Calculations on a neutral P vacancy (site 3 of 4) in B2Al3P4As (R3m) (40-atom cell, from the pure elements) with LDA (remark: doubtful: it includes the strain energy of another functional's geometry) yield a formation enthalpy of 3.6 eV.
With rev-vdW-DF2, we obtain for the (001) surface of Ca2Sn (Pnma) (4.8 Å film) a work function Φ of 2.4 eV.
With PBEsol, we obtain for the (11-20) surface of GaAlPSb (R3m) (6.2 Å film) a work function Φ of 5.0 eV.
Calculations on the hafnium niobium carbide HfNb2C3 (C2/m) with PET-OMAD-S (machine-learned potential) yield a volume per atom of 11 Å3/atom.
With PW91, we obtain for Ba3PbS2O10 (Cm) a volume per atom of 18 Å3/atom.
Calculations on the niobium tungsten sulfide NbWS4 (Cm) with rev-vdW-DF2 yield a volume per atom of 19 Å3/atom.
Calculations on neutral Mg on the Ir site (Mg_Ir) in magnesium iridium oxide MgIr2O4 (Fd-3m) (28-atom cell) with LDA (remark: doubtful) yield a net spin magnetisation per cell of 0.000 μ_B and a largest atomic spin magnetic moment of 0.000 μ_B.
With optB88-vdW, we obtain for a two-dimensional (2D) nanosheet of InSbTe3 (R3m) (1 layer) (remark: doubtful) an E_vac − E_CBM of 3.8 eV.